Simulation summary

HfZr2N3 [C2/m], (100) surface, 20.6 Å film | PET-MAD-S 1.6 (machine-learned potential) | specific surface energy: 1.39 J/m^2
rhombohedral ordered AlP0.2As0.6Sb0.2 [R3m, No. 160], (11-20) surface, thickness t = 6.1 Å | PBEsol | E_vac − E_VBM: 5.16 eV